First-principles data

| compound | system | method | Sn isomer shift relative to CaSnO3 or SnO2 [mm/s] | quadrupolar splitting for Sn [mm/s] | principal EFG component V_zz at the Sn site [×10²¹ V/m²] | Sn quadrupolar asymmetry parameter η_Q |
|---|---|---|---|---|---|---|
| eakerite (Ca2Al2SnSi6O18(OH)2·2H2O) | Mössbauer signal from 119Sn nuclei | r2SCAN meta-GGA | -0.14 | 0.60 | -6.64 | 0.74 |